{"formula": "Hf₆Zn₇", "sg": "R-3m, rhombohedral", "xc": "TASK", "density of states within about 0.4 eV of the Fermi energy [states/eV per atom]": 0.713}
{"formula": "PtInPb", "sg": "P4/nmm, tetragonal", "case": "at the lattice parameters of PtAlIn", "xc": "vdW-DF-cx", "density of states within about 0.2 eV of the Fermi energy [states/eV per atom]": 0.300}
{"formula": "Mo₄Co₂NiAg", "sg": "Pmm2, orthorhombic", "case": "at the lattice parameters of Mo₄Co₂CuNi", "xc": "PBEsol", "density of states within about 0.4 eV of the Fermi energy [states/eV per atom]": 0.813}
{"formula": "Sc₂ZrIn", "sg": "P4/mmm, tetragonal", "xc": "HSE12s", "calculated VBM–CBM gap [eV]": 0.00}
{"formula": "ThOF2", "sg": "Pmmn", "xc": "DD-r²SCANH", "calculated direct band gap [eV]": 7.628}
{"formula": "ordered GaP₀.₅As₀.₅", "sg": "R-3m, rhombohedral", "xc": "r²SCAN+D3(BJ)", "remark": "doubtful: it includes the strain energy of another functional's geometry", "enthalpy of formation [eV per atom]": -0.30}
{"formula": "AgIrS2", "sg": "P-3m1", "xc": "WC", "remark": "doubtful: the gap is so narrow that the bands may be inverted", "electron band mass [mₑ]": 0.22}
{"formula": "TlGeTe₃", "sg": "P-31m, trigonal", "xc": "rev-vdW-DF2", "density of states within about 0.2 eV of the Fermi energy [states/eV per atom]": 0.512}
{"formula": "Ca₂CuAgMnO₂S₂", "sg": "I-4m2, tetragonal", "xc": "HSE06", "maximum local spin moment [μ_B]": 4.288}
{"formula": "Ti2Ni6B", "sg": "Fm-3m", "xc": "PET-OMat-S (machine-learned potential)", "enthalpy of formation [eV per atom]": -0.35}
{"formula": "La₂FeRhO₆", "sg": "R-3, rhombohedral", "xc": "PBEsol", "net magnetization [Bohr magnetons per atom]": 0.50}
{"formula": "CoPt₃", "sg": "Pm-3m, cubic", "case": "uniaxially strained by -1.5% along [110]", "xc": "r2SCAN", "ρ [g cm⁻³]": 18.53, "mean nearest-neighbour distance [Å]": 2.697, "minimum first-shell distance around Co [Å]": 2.697, "longest Co bond length in the first coordination shell [Å]": 2.745, "strain averaged over the two transverse directions [%]": 0.705}